the study of adsorption in HSE06 (starting from r2SCAN's structures) predicts that the (11-2) surface of CuAg5 in C2/m has an energy of hydrogen adsorption with the Heyd–Scuseria–Ernzerhof (HSE06) functional of 0.07 eV, a HSE06 adsorption energy of CO of -0.49 eV and a HSE06-calculated ΔE_H* − ΔE_CO* of 0.56 eV.
DFT (r2SCAN) predicts that Ta13C12Sb in R-3m has a V/N of 11.8 Å^3/atom.
DFT (r2SCAN) predicts that LiZr2N3 (010) in Immm has a surface energy σ of 1.25 J/m^2.
r2SCAN+U gives Ca2Ti5O9 in P1 a bulk modulus K of 165 GPa.
DD-r2SCANH with spin-orbit coupling gives Zn3Si5C2N6 in I-43m a difference between the lowest direct and fundamental band gaps (E_dir − E_g) in DD-r2SCANH of 0.00 eV.
r2SCAN+rVV10 predicts that a (011)-oriented surface of PbVO3(OH) in P-1 has a surface energy σ of 0.35 J/m^2.
HSE06+D3 predicts that chalcopyrite lithium selenoindate has a heat of formation of -1.01 eV/atom.
DD-r2SCANH with spin-orbit coupling gives BaSr2Nb6F20 in P2_1/m a difference between the lowest direct and fundamental band gaps (E_dir − E_g) in DD-r2SCANH of 0.00 eV.
derived from HSE06, and from the study of self-trapping (r2SCAN, with the carrier's self-interaction removed) gives Te20O41 in P1 a calculated energy gap minus the level depth of the self-trapped hole polaron of 1.63 eV.
DFT (r2SCAN) gives the (210) surface of Hf2C in P42/mnm a surface energy σ of 2.11 J/m^2.
DFT (r2SCAN) predicts that iron monosilicide (FeSi) in C2/m has a D_calc of 5.69 g/cc, an E_compound − E_competing phases of 116 meV per atom, an energy of cohesion of 4.83 eV/atom and a DOS at the Fermi level of 0.34 per eV per atom. Experimentally, FeSi (cubic, P213) has a density of 6.09 g/cm³.
DFT (r2SCAN) gives wurtsalt ZnZrN2 in P3m1 a heat of formation of -1.12 eV/atom.
r2SCAN+rVV10 gives TlHo3(AsO4)4 in Pmmn a shear modulus G of 58 GPa and an E of 154 GPa.
DFT (r2SCAN) gives PdIr2O6 in P4_2/mnm a heat of formation of -0.79 eV/atom.
DFT (r2SCAN) predicts that Sc2MgZrAs4 in I4/mmm has a magnetic moment of 0.00 μB per atom.
DFT (r2SCAN) gives Ca8Cu8BiP7 in P-6m2 a V/N of 19.1 Å^3/atom.